Calculated properties

Formula, Space group, Functional, Modulus of rigidity (G) [GPa], E [GPa], measured
Ge2As2Se, Cmc2_1, r²SCAN+rVV10, 26, 64, -
La2FeRhO6, P2_1/c, r²SCAN+U, 70, 187, -
hexagonal nickel selenide, -, DFT-r2SCAN, 42, 110, -
SrMg2Ag4, I4/mmm, DFT-r2SCAN, 22, 59, -
Cd2InAsS2, Cmc2_1, r²SCAN+rVV10, 19, 52, -
BiIr3S6, P-31c, DFT-r2SCAN, 39, 100, -
Ti2Ag5B2, P-3m1, DFT-r2SCAN, 58, 151, -
AgGaI4, I-4, DFT (LDA), 7, 19, -
SnBiAsTe, R3m, DFT-r2SCAN, 21, 52, -
ZnGa3, Pm-3m, DFT-PBEsol, 10, 29, -
Ta5Ga3C, P6_3/mcm, DFT-r2SCAN, 135, 333, -
Mg2VWO6, P1, r²SCAN+U, 79, 204, -
arsenic trisulfide, R3c, r²SCAN+rVV10, 10, 26, "As2S3 (amorphous): Young's modulus 16.3 GPa; As2S3 (amorphous, glass): shear modulus 6.48 GPa"
BaSr2Hf6N9, P-31m, DFT-PBEsol, 133, 322, -
CaCo3O(PO4)3, P2_1/m, r²SCAN+U, 36, 97, -
Hf4Ti2RhIr5Bi2Sb4, P2_1/m, DFT-r2SCAN, 38, 104, -